First-principles data

CaZr0.25Sn0.75O3/SrTiO3 on SrTiO3(001)
functional: a dielectric-dependent hybrid with spin–orbit coupling
remark: this method failed a lab check: barrier for electrons
conduction band discontinuity ΔEc (positive if higher in the second layer): -1.528 eV

interface of MgSe with In0.125Al0.875As0.8125Sb0.1875 on InP(110)
functional: HSE06 with spin–orbit coupling
remark: this method failed a lab check: barrier for electrons
conduction band discontinuity ΔEc (positive if higher in the second layer): 0.028 eV

GaAs0.25Sb0.75/In0.125Al0.625Ga0.25Sb on InAs(001)
functional: HSE06 with spin–orbit coupling
conduction band discontinuity ΔEc (positive if higher in the second layer): 0.689 eV
valence band discontinuity ΔEv (positive if higher in the first layer): 0.150 eV
calculated band gap Eg of the first layer: 0.377 eV
calculated band gap Eg of the second layer: 1.216 eV

Ge/Si0.4375Ge0.5625 on Ge(001)
functional: HSE06 with spin–orbit coupling
conduction band discontinuity ΔEc (positive if higher in the second layer): -0.274 eV
valence band discontinuity ΔEv (positive if higher in the first layer): 0.258 eV
calculated band gap Eg of the first layer: 0.716 eV
calculated band gap Eg of the second layer: 0.699 eV